compound  space group  theory  remark  result
orthorhombic Sc₆Pt₅  Immm  DFT (r2SCAN)  -  imaginary part of the dielectric constant due to interband transitions at 3 eV 5.8; imaginary part of the dielectric constant due to interband transitions at 5 eV 14
orthorhombic Ca₅Mg₂Zn  Pbam  DFT (r2SCAN)  -  σ_abs/V for a small spherical nanoparticle in water at λ = 400–700 nm 54 μm²/μm³; σ_abs/V for a small spherical nanoparticle in water at λ = 700–1350 nm 4.7 μm²/μm³
Ca8Au2N3  C2/m  DFT (r2SCAN)  -  plasma frequency ω_p 2.18 eV; √⟨v_F²⟩ 3.88 ×10⁵ m/s; product of resistivity and mean free path 43.0 ×10⁻¹⁶ Ω m²; ħω_p,min 0.93 eV; maximum plasma frequency 2.64 eV; product of bulk resistivity and mean free path (ρ_0λ) along the optimal axis 29.3 ×10⁻¹⁶ Ω m²
Sr2CuPtO6  I4/m  hybrid DFT (HSE06)  -  calculated band gap in one spin channel 3.43 eV
orthorhombic BaHoAuTe₃  Cmcm  hybrid DFT (HSE06)  4f levels left out  calculated E_gap 1.15 eV
ZnNiHfO4  Imma  r²SCAN+U  -  distance between the nearest zinc and oxygen atoms 1.98 angstrom; distance between the nearest hafnium and oxygen atoms 2.07 angstrom; distance between the nearest nickel and oxygen atoms 2.09 angstrom
hexagonal Y₃RhGa₃Si₂  P6̄2m  DFT (r2SCAN)  -  elastic stiffness C11 168 GPa; elastic stiffness C12 56.0 GPa; elastic stiffness C13 67.7 GPa; elastic stiffness C33 201 GPa; elastic stiffness C44 94.0 GPa
orthorhombic RbMnP₃O₉  Pnma  r²SCAN+U  -  average volume of rubidium atoms by Bader partitioning 26.3 Å3; average volume of manganese atoms by Bader partitioning 10.0 Å3; average volume of phosphorus atoms by Bader partitioning 3.0 Å3; average volume of oxygen atoms by Bader partitioning 16.9 Å3
Nd4Si3S12  R3c  DFT (r2SCAN)  -  VB1–VB2 splitting 0.01 eV
orthorhombic KMg₂ReN₄  Pmn2₁  r²SCAN with spin–orbit coupling  -  spin splitting ΔE_VB 0.00 meV; conduction-band spin splitting Δ_c 6 meV; conduction-band spin-splitting constant α 0.12 eV Å
tetragonal palladium monoselenide  P4₂/m  DFT (r2SCAN)  -  maximum ρλ over the transport axes 485 ×10⁻¹⁶ Ω m²
monoclinic Cs₂PbCu₂Cl₆  C2/m  r²SCAN+rVV10  -  distance between the nearest copper and chlorine atoms 2.22 angstrom; distance between the nearest lead and chlorine atoms 2.85 angstrom; distance between the nearest cesium and chlorine atoms 3.49 angstrom